First-principles data

- (1 0 0)-oriented Ca2Rh2Sb surface (space group C2/c, no. 15), 14.4 Å slab: DFT (r2SCAN) electronic density of states near the Fermi level (within about 0.2 eV) 0.368 states/eV per atom
- Cu3O2F2 (space group P21/c), (010) surface, 9.0 Å film: DFT (PBEsol) (remark: doubtful: the cell isn't fully relaxed) total magnetic moment per atom 0.14 Bohr magnetons per atom
- Nb3Ga2C (space group P4132, no. 213): HSEsol calculated gap between the highest occupied and lowest unoccupied levels 0.000 eV
- Cd3Al2GaAs3Se3 (space group Cm, no. 8): DFT (PBEsol) K0 61 GPa
- Mn2Co4AlGe (space group R-3m, no. 166), Cu(Mn), on 1 of 8 sublattice sites: DFT (PBEsol) ΔE_sub 0.97 eV
- ZrGe2O6 (space group P-31m), (10-11) surface, 12.4 Å film: HSEsol ionization potential (IP) 8.30 eV
- HfFe4Ge2 (space group P42/mnm): SevenNet-l3i5 (machine-learned potential) atomic volume 13.2 Å³ per atom
- Hf3ZrS5Te3 (space group P3m1, no. 156), S(i)^{0}, 48-atom host supercell, chemical potentials taken from the elemental phases: rev-vdW-DF2 (remark: doubtful: it includes the strain energy of another functional's geometry) E_form 1.07 eV
- hafnium diboride, (10-11) slab, about 15 Å thick, with titanium in place of the outermost hafnium: DFT (r2SCAN) electronic density of states near the Fermi level (within about 0.2 eV) 0.185 states/eV per atom
- InAl5 (space group P4/mmm), neutral Al vacancy (site 3 of 3), 54-atom cell: DFT (PBEsol) (remark: doubtful) electronic density of states near the Fermi level (within about 0.4 eV) 0.384 states/eV per atom
- Ge3Si (space group P21/m): DFT (r2SCAN) a 6.524 Å, lattice parameter b 3.952 Å, lattice constant c 6.835 Å
- Ni2TeSe3 (space group R-3m), sheet, 1 layer: rVV10 cleaving energy 0.55 J/m^2